DFT results

brannerite-type copper(II) metavanadate (C2/m) | r2SCAN meta-GGA | electron effective mass in a direction tilted 5 degrees from the a axis 10 m₀ | electron effective mass along [010] 23 m₀ | conduction-band effective mass at 5° from the normal to the (001) plane 28 m₀